Task: estimate the rev-vdW-DF2 result for Zr2Ti3C5 (Immm).
Answer: density of states within about 0.4 eV of the Fermi energy 0.167 states/eV per atom

Q: What does HSE06 hybrid DFT give for a neutral uranium monovacancy in U2W (I4/mmm) (27-atom cell)?
A: The density of states within about 0.4 eV of the Fermi energy is 1.375 states/eV per atom.

Task: estimate the vdW-DF result for a neutral copper-on-rhodium antisite in RhCu2Al4 (Cmmm) (42-atom cell).
Answer: density of states within about 0.4 eV of the Fermi energy 0.220 states/eV per atom

Q: What does rVV10 give for gallium substituting for tin (next to 6 Se) in TaSn2SSe5 (P3m1) (1 in 8)?
A: The density of states within about 0.4 eV of the Fermi energy is 0.349 states/eV per atom.

Q: What does GGA-PBEsol give for potassium substituting for cesium in CsAgCl3 (I4/mmm) (1 in 6)?
A: The density of states within about 0.4 eV of the Fermi energy is 0.214 states/eV per atom.

Q: What does r2SCAN+SOC give for Mg9LaY2 (R-3m)?
A: The density of states within about 0.4 eV of the Fermi energy is 0.807 states/eV per atom.

Task: estimate the r2SCAN meta-GGA result for Al2In2SbTe3 (Imm2).
Answer: density of states within about 0.4 eV of the Fermi energy 0.332 states/eV per atom

Task: estimate the HSE06 hybrid DFT result for a neutral arsenic-on-cobalt antisite in CoAsS (Pmn21) (24-atom cell).
Answer: density of states within about 0.4 eV of the Fermi energy 0.149 states/eV per atom

Task: estimate the OFR2 result for a neutral Si-on-Pd antisite in Hf3Pd4Ge2Si2 (C2/m) (33-atom cell).
Answer: density of states within about 0.4 eV of the Fermi energy 0.390 states/eV per atom

Task: estimate the GGA-PBEsol result for tungsten substituting for molybdenum (14-fold site) in Nb4Mo3Rh (Pmmm) (1 in 12).
Answer: density of states within about 0.4 eV of the Fermi energy 0.678 states/eV per atom

Task: estimate the HSE06 hybrid DFT result for a neutral magnesium monovacancy in MgRhCu2 (P4/mmm) (32-atom cell).
Answer: density of states within about 0.4 eV of the Fermi energy 0.390 states/eV per atom

Task: estimate the r2SCAN meta-GGA result for Sr3MgCu3 (P21/m).
Answer: density of states within about 0.4 eV of the Fermi energy 0.573 states/eV per atom